{"formula": "monoclinic Co2Mn5", "sg": "C2/c, No. 15", "case": "(110)-oriented surface, 7.9 Å film", "xc": "DFT-PBEsol", "remark": "doubtful", "mean nearest-neighbor separation [Å]": 2.348, "film thickness measured between the outermost atomic centers [Å]": 7.487, "minimum distance between any two atoms [Å]": 2.317}
{"formula": "tetragonal AgMg3Sr4", "sg": "P4/mmm, No. 123", "case": "(110)-oriented surface, 8.6 Å film", "xc": "DFT-PBEsol", "E_vac − EF [eV]": 2.80}
{"formula": "NbPt3", "case": "(100) film, about 9 Å thick, with Ni for the outermost Pt", "xc": "DFT-HSE06", "E_vac − EF [eV]": 4.33}
{"formula": "tetragonal AlGa2Ag3Se6", "sg": "I-4, No. 82", "case": "Hg incorporated on the Ga sublattice (site 2 of 3), 1 in 4", "xc": "HSE12s", "remark": "doubtful", "net spin magnetisation per cell [μB]": 0.250, "maximum spin magnetic moment on a single atom [μB]": 0.032}